Formula & Functional & Remark & Segregation energy from the same defect in bulk CuAl2 (negative if bound) [eV] \\
\hline
diffusion of the Cu vacancy along the (101)[010] symmetric tilt grain boundary in θ-CuAl2 & GGA-PBEsol & not checked against measurements; a lower structure of the clean boundary exists & -0.09 \\